Simulation summary

formula; symmetry; system; functional; remark; Bader charge on B [e]; V_Bader(B) [Å^3]
tetragonal RuO2; P42/mnm; B_i, most favorable position, B 4-fold coordinated by O; r2SCAN; run without spin, though r2SCAN would give the crystal moments; 2.40; 1.2